DFT results

[DFT-r2SCAN] CuGaSnS4 (space group I-4, tetragonal): volume = 22.0 Å³ per atom
[DFT-r2SCAN] CaLu2O4 (space group Pnma): formation energy = -3.65 eV per atom
[r2SCAN+U+rVV10] In2V2O7 (space group Fd-3m, cubic): calculated least direct gap = 1.08 eV, calculated band gap with spin-orbit coupling = 0.62 eV
[DFT-PBEsol] Ti4SiN2 (space group Cmcm): volume = 11.8 Å³ per atom